Calculated properties

harmonic transition-state theory on rev-vdW-DF2 predicts that C₂H₂(ads) → 2 CH(ads) on Rh(111) with 15.9 preadsorbed Zn atoms per nm² (1.01 nm² surface supercell) (remark: this method missed its lab check on clean surfaces' barriers; the saddle has no imaginary mode on a rigid slab) has a log10 of the forward rate constant in s⁻¹ (200 °C) of -11.1, a log10 of the forward rate constant in s⁻¹ (300 °C) of -6.9, a log10 of the forward rate constant in s⁻¹ (400 °C) of -4.0, a log10 of the backward rate constant in s⁻¹ (300 °C, per site at unit coverages) of 10.4 and a log10 of the reaction probability per collision from the gas (300 °C) of -18.3.
harmonic transition-state theory on RPBE//rev-vdW-DF2 gives the bond scission of adsorbed NH₂NH that gives NH₂N* and H* on molybdenum (110) a log10 of the forward rate constant in s⁻¹ (200 °C) of 3.7, a log10 of the forward rate constant in s⁻¹ (300 °C) of 5.4, a log10 of the forward rate constant in s⁻¹ (400 °C) of 6.6 and a log10 of the backward rate constant in s⁻¹ (300 °C, per site at unit coverages) of -1.2.
harmonic transition-state theory on r²SCAN+rVV10//rev-vdW-DF2 predicts that the surface step H₂O* + F* ⟶ HF* + OH* on tetragonal WSi₂(112) terminated by Si (remark: the same calculation in rev-vdW-DF2 missed its lab check on barriers; the surface itself rearranges) has a log10 of the forward rate constant in s⁻¹ (200 °C, per site at unit coverages) of 4.8, a log10 of the forward rate constant in s⁻¹ (300 °C, per site at unit coverages) of 5.9, a log10 of the forward rate constant in s⁻¹ (400 °C, per site at unit coverages) of 6.7 and a log10 of the backward rate constant in s⁻¹ (300 °C, per site at unit coverages) of 10.7.
harmonic transition-state theory on r²SCAN+rVV10//rev-vdW-DF2 predicts that the reaction NbBr5* + SiCl3* → NbBr4* + SiBrCl3* on Si-terminated NbSi2(10-12) (remark: the same calculation in rev-vdW-DF2 missed its lab check on barriers; further bonds break past the saddle) has a log10 of the forward rate constant in s⁻¹ (200 °C, per site at unit coverages) of 0.8, a log10 of the forward rate constant in s⁻¹ (300 °C, per site at unit coverages) of 2.8, a log10 of the forward rate constant in s⁻¹ (400 °C, per site at unit coverages) of 4.3 and a log10 of the backward rate constant in s⁻¹ (300 °C, per site at unit coverages) of 3.9.
harmonic transition-state theory on RPBE//rev-vdW-DF2 gives the reaction Al(N(CH3)2)(dmap)* → Al(N(CH3)2)* + dmap* on Al-terminated θ-CuAl2(001) (dmap: 1-dimethylamino-2-propoxide) a log10 of the forward rate constant in s⁻¹ (200 °C) of -2.2, a log10 of the forward rate constant in s⁻¹ (300 °C) of 0.5, a log10 of the forward rate constant in s⁻¹ (400 °C) of 2.4 and a log10 of the backward rate constant in s⁻¹ (300 °C, per site at unit coverages) of 0.4.
harmonic transition-state theory on r²SCAN+rVV10//rev-vdW-DF2 predicts that the conversion of adsorbed CH₂CHCCH and adsorbed oxygen into adsorbed CHCHCCH and adsorbed OH on Ru(101̄5) (remark: the same calculation in rev-vdW-DF2 missed its lab check on barriers) has a log10 of the forward rate constant in s⁻¹ (200 °C, per site at unit coverages) of -2.5, a log10 of the forward rate constant in s⁻¹ (300 °C, per site at unit coverages) of 0.1, a log10 of the forward rate constant in s⁻¹ (400 °C, per site at unit coverages) of 2.0 and a log10 of the backward rate constant in s⁻¹ (300 °C, per site at unit coverages) of 0.9.
harmonic transition-state theory on rev-vdW-DF2 gives H atom transfer from adsorbed CH₂CHCH₂ to the Si-terminated NiSi₂(111) surface, leaving CH₂CCH₂* (remark: this method missed its lab check on barriers) a log10 of the forward rate constant in s⁻¹ (200 °C) of 1.3, a log10 of the forward rate constant in s⁻¹ (300 °C) of 3.5, a log10 of the forward rate constant in s⁻¹ (400 °C) of 5.0 and a log10 of the backward rate constant in s⁻¹ (300 °C, per site at unit coverages) of 3.8.
harmonic transition-state theory on rev-vdW-DF2 predicts that the reaction AlCl2* + NiCl2* → AlCl3* + NiCl* on Al/Ni-terminated NiAl(110) (remark: this method missed its lab check on barriers; the saddle is only one stage's, and another may be higher; DFT didn't follow the whole path) has a log10 of the forward rate constant in s⁻¹ (200 °C, per site at unit coverages) of 8.7, a log10 of the forward rate constant in s⁻¹ (300 °C, per site at unit coverages) of 9.3, a log10 of the forward rate constant in s⁻¹ (400 °C, per site at unit coverages) of 9.7 and a log10 of the backward rate constant in s⁻¹ (300 °C, per site at unit coverages) of 8.8.
harmonic transition-state theory on rev-vdW-DF2 predicts that the reaction Al(C2H5)3Br* → Al(C2H5)3* + Br* on Al-terminated Al3Ti(110) (remark: this method missed its lab check on barriers; a reactant or product has no intact minimum) has a log10 of the forward rate constant in s⁻¹ (200 °C) of 9.2, a log10 of the forward rate constant in s⁻¹ (300 °C) of 9.9 and a log10 of the forward rate constant in s⁻¹ (400 °C) of 10.4.
harmonic transition-state theory on r²SCAN+rVV10//rev-vdW-DF2 predicts that Al(CH₃)₃Cl(a) → Al(CH₃)₂Cl(a) + CH₃(a), RhAl(110), Al/Rh termination (remark: the same calculation in rev-vdW-DF2 missed its lab check on barriers; a pose with a barely broken bond is lower) has a log10 of the forward rate constant in s⁻¹ (200 °C) of 10.4, a log10 of the forward rate constant in s⁻¹ (300 °C) of 10.8 and a log10 of the forward rate constant in s⁻¹ (400 °C) of 11.0.
harmonic transition-state theory on r²SCAN+rVV10//rev-vdW-DF2 predicts that SiF₃CH₃* → CH₃* + SiF₃* on Si-terminated tetragonal MoSi₂(112) (remark: the same calculation in rev-vdW-DF2 missed its lab check on barriers) has a log10 of the forward rate constant in s⁻¹ (200 °C) of -5.9, a log10 of the forward rate constant in s⁻¹ (300 °C) of -2.8, a log10 of the forward rate constant in s⁻¹ (400 °C) of -0.7, a log10 of the backward rate constant in s⁻¹ (300 °C, per site at unit coverages) of -10.5 and a log10 of the reaction probability per collision from the gas (300 °C) of -15.7.
harmonic transition-state theory on rev-vdW-DF2 predicts that decomposition of adsorbed IrH(CO)₃ to adsorbed IrH(CO)₂ and adsorbed CO on the Ir(111) surface (remark: this method missed its lab check on barriers) has a log10 of the forward rate constant in s⁻¹ (200 °C) of 12.6, a log10 of the forward rate constant in s⁻¹ (300 °C) of 12.6, a log10 of the forward rate constant in s⁻¹ (400 °C) of 12.6 and a log10 of the backward rate constant in s⁻¹ (300 °C, per site at unit coverages) of 8.0.